Computed values

scalar-relativistic CCSD(T) predicts that the Zr + Nb system (two neutral atoms in free space) (lowest potential curve found, separated-atom asymptote set to zero) (remark: not checked against measurements) has a pair potential V(r) at r = 1.8 Å of -1.228 eV. scalar-relativistic r2SCAN gives the Te + Au system (two neutral atoms in free space) (lowest potential curve found, separated-atom asymptote set to zero) (remark: not checked against measurements) a pair potential V(r) at r = 1.5 Å of 35.16 eV, a pair potential V(r) at r = 1.6 Å of 21.46 eV, a pair potential V(r) at r = 1.8 Å of 6.656 eV, a pair potential V(r) at r = 2 Å of 0.457 eV, a pair potential V(r) at r = 2.2 Å of -1.912 eV and a pair potential V(r) at r = 2.4 Å of -2.573 eV. scalar-relativistic PBE0 gives the Ne + Rb system (two neutral atoms in free space) (lowest potential curve found, separated-atom asymptote set to zero) (remark: not checked against measurements) a pair potential V(r) at r = 0.2 Å of 7137.8 eV, a pair potential V(r) at r = 0.25 Å of 4508.0 eV, a pair potential V(r) at r = 0.3 Å of 2960.8 eV, a pair potential V(r) at r = 0.35 Å of 2016.9 eV, a pair potential V(r) at r = 0.4 Å of 1423.9 eV and a pair potential V(r) at r = 0.45 Å of 1039.8 eV. scalar-relativistic PBE0 gives the O + Zr system (two neutral atoms in free space) (lowest potential curve found, separated-atom asymptote set to zero) (remark: not checked against measurements) a pair potential V(r) at r = 0.15 Å of 10531.7 eV, a pair potential V(r) at r = 0.2 Å of 6187.0 eV, a pair potential V(r) at r = 0.25 Å of 3929.8 eV, a pair potential V(r) at r = 0.3 Å of 2581.6 eV, a pair potential V(r) at r = 0.35 Å of 1755.4 eV and a pair potential V(r) at r = 0.4 Å of 1235.1 eV. scalar-relativistic PBE0 predicts that an isolated pair of neutral H and As atoms (lowest electronic state found, relative to the separate atoms) (remark: not checked against measurements) has a pair potential V(r) at r = 0.25 Å of 430.8 eV, a pair potential V(r) at r = 0.3 Å of 281.0 eV, a pair potential V(r) at r = 0.35 Å of 192.9 eV, a pair potential V(r) at r = 0.4 Å of 138.3 eV, a pair potential V(r) at r = 0.45 Å of 102.5 eV and a pair potential V(r) at r = 0.5 Å of 77.70 eV. scalar-relativistic LDA gives the Be + In system (two neutral atoms in free space) (lowest potential curve found, separated-atom asymptote set to zero) (remark: not checked against measurements) a pair potential V(r) at r = 1.5 Å of 5.392 eV, a pair potential V(r) at r = 1.6 Å of 3.447 eV, a pair potential V(r) at r = 1.8 Å of 1.160 eV, a pair potential V(r) at r = 2 Å of -0.227 eV, a pair potential V(r) at r = 2.2 Å of -0.853 eV and a pair potential V(r) at r = 2.4 Å of -1.064 eV. scalar-relativistic PBE0 predicts that the Mn + Ba system (two neutral atoms in free space) (lowest potential curve found, separated-atom asymptote set to zero) (remark: not checked against measurements) has a pair potential V(r) at r = 2.2 Å of 1.125 eV, a pair potential V(r) at r = 2.4 Å of 0.604 eV and a pair potential V(r) at r = 2.6 Å of 0.319 eV. scalar-relativistic r2SCAN predicts that the S + Pd system (two neutral atoms in free space) (lowest potential curve found, separated-atom asymptote set to zero) (remark: not checked against measurements) has a pair potential V(r) at r = 2 Å of -3.255 eV. scalar-relativistic MP2 gives the He + Ru system (two neutral atoms in free space) (lowest potential curve found, separated-atom asymptote set to zero) (remark: not checked against measurements) a pair potential V(r) at r = 2.4 Å of 0.208 eV, a pair potential V(r) at r = 2.6 Å of 0.130 eV, a pair potential V(r) at r = 2.8 Å of 0.078 eV and a pair potential V(r) at r = 3 Å of 0.045 eV. scalar-relativistic CCSD(T) predicts that an isolated pair of neutral Zn and Lu atoms (lowest electronic state found, relative to the separate atoms) (remark: not checked against measurements) has a pair potential V(r) at r = 0.9 Å of 249.1 eV, a pair potential V(r) at r = 1 Å of 154.4 eV, a pair potential V(r) at r = 1.1 Å of 97.84 eV, a pair potential V(r) at r = 1.2 Å of 62.86 eV, a pair potential V(r) at r = 1.3 Å of 41.06 eV and a pair potential V(r) at r = 1.4 Å of 27.38 eV. scalar-relativistic Hartree-Fock predicts that the Mg + S system (two neutral atoms in free space) (lowest potential curve found, separated-atom asymptote set to zero) (remark: not checked against measurements) has a pair potential V(r) at r = 0.125 Å of 9840.7 eV, a pair potential V(r) at r = 0.15 Å of 7243.2 eV, a pair potential V(r) at r = 0.2 Å of 4245.4 eV, a pair potential V(r) at r = 0.25 Å of 2668.6 eV, a pair potential V(r) at r = 0.3 Å of 1783.8 eV and a pair potential V(r) at r = 0.35 Å of 1260.9 eV. scalar-relativistic Hartree-Fock gives an isolated pair of neutral Rh and Sb atoms (lowest electronic state found, relative to the separate atoms) (remark: not checked against measurements) a pair potential V(r) at r = 1.4 Å of 48.89 eV, a pair potential V(r) at r = 1.5 Å of 32.04 eV, a pair potential V(r) at r = 1.6 Å of 20.94 eV, a pair potential V(r) at r = 1.8 Å of 8.584 eV, a pair potential V(r) at r = 2 Å of 3.396 eV and a pair potential V(r) at r = 2.2 Å of 1.071 eV.